{"compound": "GeNi4Zn3", "space_group": "I4/mmm, No. 139", "method": "r2SCAN", "formation enthalpy [eV atom⁻¹]": -0.24}